[r2SCAN] zinc blende GaP (F-43m, cubic), pair made of a gallium-site vacancy and interstitial hydrogen, charge -2 (remark: such values missed their lab check, which had only other elements; one k-point can split like atoms by about 0.3 eV): P 2p EB(defective) − EB(pristine) in the initial-state picture for an atom 2.0 Å from the defect centre = -0.35 eV, average change in phosphorus 2p binding energy from its perfect-crystal value for 3 atoms 2.4 Å from the defect center (initial-state approximation) = -1.38 eV, average change in gallium 2p binding energy from its perfect-crystal value for 3 atoms 3.5 Å from the defect center (initial-state approximation) = -0.45 eV, average change in gallium 2p binding energy from its perfect-crystal value for 6 atoms 3.8 Å from the defect center (initial-state approximation) = -0.74 eV, average change in gallium 2p binding energy from its perfect-crystal value for 3 atoms 4.2 Å from the defect center (initial-state approximation) = -0.73 eV
[r2SCAN] ZB InP, pair made of a phosphorus-on-indium antisite and a silicon substitutional on indium, charge +1 (remark: such values missed their lab check, which had only other elements; one k-point can split like atoms by about 0.3 eV): P 2p EB(defective) − EB(pristine) in the initial-state picture for an atom 1.2 Å from the defect centre = -0.12 eV, P 2p EB(defective) − EB(pristine) in the initial-state picture for an atom 2.3 Å from the defect centre = 1.66 eV, average initial-state P 2p core-level shift (CLS, binding-energy scale) from pristine bulk for 2 atoms in the shell 3.2 Å from the defect center, lower in value of the shell's 2 environments = 0.59 eV, initial-state P 2p core-level binding energy shift relative to the pristine crystal, averaged over 2 atoms at 3.2 Å from the defect center (higher value of 2 inequivalent site types at that distance) = 0.90 eV, average initial-state In 3d core-level shift (CLS, binding-energy scale) from pristine bulk for 2 atoms in the shell 3.4 Å from the defect center, lower in value of the shell's 2 environments = 0.18 eV, initial-state In 3d core-level binding energy shift relative to the pristine crystal, averaged over 2 atoms at 3.4 Å from the defect center (higher value of 2 inequivalent site types at that distance) = 0.62 eV